Calculations on O₃RaSn (space group Pm3̄m, No. 221) with r2SCAN yield a stiffness matrix element C11 of 270 GPa, a stiffness matrix element C12 of 93.0 GPa and a stiffness matrix element C44 of 108 GPa. Calculations on Li4GdBiO6 (space group C2) with r2SCAN yield a magnitude of the Gd spin magnetic moment with spin-orbit coupling of 6.82 Bohr magnetons and a net μ_spin (SOC) of 6.97 μB per formula unit. Calculations on lead chlorocarbonate (space group P4/mbm, No. 127) with r2SCAN shifted to the HSE06 gap + SOC yield a long-wavelength index of refraction of 2.12, an electronic dielectric constant of 4.50, a refractive index n (λ = 589 nm) of 2.21, a double refraction at long wavelengths of 0.007, a Δn at 589 nm of 0.001 and an Abbe value of 18. Measurements on Pb2(CO3)Cl2 (P4/mbm) find a refractive index of 2.12 (phosgenite, at 589 nm, anisotropic crystal) and a size of the birefringence of 0.028 (phosgenite, at 589 nm). With r2SCAN, we obtain for Ga₂PtZr₂ (space group P4/mbm, No. 127) (remark: metallic, and in good metals electrons carry most of the heat) a bulk/shear modulus ratio of 1.99, a longitudinal wave speed cL of 5.12 km/s, a vt of 2.81 km/s, an average elastic wave velocity vm of 3.13 km/s, a ΘD of 357 K and a minimum lattice thermal conductivity of 0.87 W/(m K). Calculations on BaAc2PtO5 (space group P4/mbm) with r2SCAN yield a first-neighbor distance r(Pt–O) of 2.02 Å, a first-neighbor distance r(Ac–O) of 2.42 Å and a first-neighbor distance r(Ba–O) of 2.99 Å. Calculations on Ag5Au6Al (space group Cmmm) with r2SCAN yield a N(EF) including spin-orbit coupling of 0.29 per eV per atom. With r2SCAN+rVV10, we obtain for LaMn₄Se₈ (space group R3̄m, No. 166) a mean atomic volume of 25.4 Å3/atom. Calculations on AlIn₃N₄ (space group Cm, No. 8) with r2SCAN yield a me* of 0.12 m₀.